{"formula": "KBaP", "sg": "F-43m", "xc": "PET-OMat-S (machine-learned potential)", "polycrystalline P-wave velocity [km s⁻¹]": 3.381, "transverse sound velocity v_t of the polycrystalline aggregate [km s⁻¹]": 1.731, "Debye temperature from elastic constants [K]": 172.1}